| Compound | Functional | Result |
|---|---|---|
| CH₃O on the Al/Cu-terminated η2-CuAl(001) surface, with a the longest and b the shortest cell axis | rev-vdW-DF2 | closest O(ads)–Al(surf) contact 1.95 Å; C–H bond distance in the adsorbate 1.10 Å; C–O bond distance in the adsorbate 1.44 Å |
| CF₃CCHC(CF₂)O adsorbed on Al/Cu-terminated θ-CuAl₂(101) | rev-vdW-DF2 | closest O(ads)–Al(surf) contact 1.89 Å; closest C(ads)–Al(surf) contact 1.99 Å; closest C(ads)–Cu(surf) contact 2.10 Å; O–C bond distance in the adsorbate 1.43 Å; d_max(C-C) within the adsorbate 1.49 Å; maximum C-F bond length within the adsorbate 1.43 Å |